We ran DFT-PBEsol on a Li atom occupying an Ag lattice site in AgZr₂Se₄ (space group I4₁/amd) (1 out of 4) and found that its D(E) averaged from about 0.4 eV below to about 0.4 eV above E_F is 0.430 states/eV per atom. We ran DFT (LDA) on a neutral missing Cu atom (6-fold site) in SnCu₅ (space group F4̄3m) (calculated in a cell of 24 atoms) and found that its D(E) averaged from about 0.4 eV below to about 0.4 eV above E_F is 0.395 states/eV per atom. We ran r2SCAN+D3(BJ) on a N atom occupying an O lattice site (site 1 of 2) in Cu₄O₃ (space group I4₁/amd) (doped with 8.33% nitrogen) and found that its D(E) averaged from about 0.4 eV below to about 0.4 eV above E_F is 0.230 states/eV per atom, its near-E_F spin polarization is -36.99 %, its net spin magnetisation per cell is 1.001 μ_B and its maximum local spin moment is 0.575 μ_B. We ran DFT (LDA) on an Y atom occupying a W lattice site in D019 Ir₃W (space group P6₃/mmc) (doped with 25% yttrium) and found that its D(E) averaged from about 0.4 eV below to about 0.4 eV above E_F is 0.472 states/eV per atom. When HfNb2P (space group Cmcm) is calculated with DFT (r2SCAN), the D(E) averaged from about 0.4 eV below to about 0.4 eV above E_F is 0.457 states/eV per atom. When MoW₃TaN₅ (space group P3m1) is calculated with hybrid DFT (HSE06), the D(E) averaged from about 0.4 eV below to about 0.4 eV above E_F is 0.362 states/eV per atom. We ran OFR2 on GaRhMg (space group P31m) and found that its D(E) averaged from about 0.4 eV below to about 0.4 eV above E_F is 0.401 states/eV per atom. When ZrTaNb4N6 (space group P3m1) is calculated with hybrid DFT (HSE06), the D(E) averaged from about 0.4 eV below to about 0.4 eV above E_F is 0.168 states/eV per atom. We ran r2SCAN+SOC on Sn substituting for Si in Au4Si (space group C2221) (1 in 6) and found that its D(E) averaged from about 0.4 eV below to about 0.4 eV above E_F is 0.167 states/eV per atom. We ran hybrid DFT (HSE06) on WRhPt14 (space group P4/mmm) and found that its D(E) averaged from about 0.4 eV below to about 0.4 eV above E_F is 0.869 states/eV per atom. When Ta2W4PS9Se2 (space group P1) (middle pair) is calculated with r2SCAN+D3(BJ), the D(E) averaged from about 0.4 eV below to about 0.4 eV above E_F is 0.388 states/eV per atom and the energy change ΔE on forming the pair from isolated defects is 0.012 eV. We ran M06-SX on WB2 (space group R-3m) and found that its D(E) averaged from about 0.4 eV below to about 0.4 eV above E_F is 0.218 states/eV per atom. When ordered Hf₀.₅Ti₀.₅Nb₃ (space group Cmmm) is calculated with r2SCAN+SOC, the D(E) averaged from about 0.4 eV below to about 0.4 eV above E_F is 1.473 states/eV per atom. When a P atom occupying a N lattice site in WNb₂CN₂ (space group P6̄m2) (1 out of 8) is calculated with DFT-PBEsol, the D(E) averaged from about 0.4 eV below to about 0.4 eV above E_F is 0.264 states/eV per atom. We ran vdW-DF-C09 on a neutral Se-on-Mo antisite in NbMoS2Se2 (space group P-6m2) (24-atom cell) and found that its D(E) averaged from about 0.4 eV below to about 0.4 eV above E_F is 0.552 states/eV per atom. We ran optPBE-vdW on Fe substituting for Co in Y5Co2Pt (space group Fmmm) (1 in 8) and found that its D(E) averaged from about 0.4 eV below to about 0.4 eV above E_F is 0.925 states/eV per atom. We ran DFT (r2SCAN) on Ir₆NbTi₅ (space group Immm) and found that its D(E) averaged from about 0.4 eV below to about 0.4 eV above E_F is 0.571 states/eV per atom. We ran DFT (r2SCAN) on a neutral missing Mg atom (site 3 of 3) in Cu₆Mg₆Ca (space group C2/m) (calculated in a cell of 26 atoms) and found that its D(E) averaged from about 0.4 eV below to about 0.4 eV above E_F is 0.391 states/eV per atom. When a Co atom occupying a Ni lattice site (site 1 of 4) in FeNi (space group R3m) (doped with 6.25% cobalt) is calculated with DFT-PBEsol, the D(E) averaged from about 0.4 eV below to about 0.4 eV above E_F is 1.185 states/eV per atom, the near-E_F spin polarization is -27.37 %, the net spin magnetisation per cell is 50.07 μ_B and the maximum local spin moment is 2.460 μ_B. When a Ga atom occupying an Au lattice site in SnAuPt₆ (space group P4/mmm) (1 out of 4) is calculated with DFT-PBEsol, the D(E) averaged from about 0.4 eV below to about 0.4 eV above E_F is 0.839 states/eV per atom. We ran hybrid DFT (HSE06) on Mg2Au9Ag (space group P4/mmm) and found that its D(E) averaged from about 0.4 eV below to about 0.4 eV above E_F is 0.233 states/eV per atom. We ran hybrid DFT (HSE06) on In₃Fe₂Hf₃ (space group P31m) and found that its D(E) averaged from about 0.4 eV below to about 0.4 eV above E_F is 0.551 states/eV per atom. When a Pt atom occupying a Ni lattice site (site 1 of 3) in Ni₃Fe₃Mn (space group R3m) (doped with 8.33% platinum) is calculated with DFT-PBEsol (remark: doubtful), the D(E) averaged from about 0.4 eV below to about 0.4 eV above E_F is 1.404 states/eV per atom, the near-E_F spin polarization is -18.45 %, the net spin magnetisation per cell is 20.97 μ_B and the maximum local spin moment is 2.323 μ_B. We ran DFT (r2SCAN) on a neutral H interstitial in SnPd₂Te₃Se₃ (space group Cm) (calculated in a cell of 27 atoms) and found that its D(E) averaged from about 0.4 eV below to about 0.4 eV above E_F is 0.415 states/eV per atom.